Calculated properties

Task: estimate the PET-OMAD-S (machine-learned potential) result for TiPd2PtSi3Ge [Pm] (remark: doubtful: the cell and its end members may not have kept one structure).
Answer: ΔE_mix vs. Pm TiPt3Si3Ge and Pm TiPd3Si3Ge 13.79 meV atom⁻¹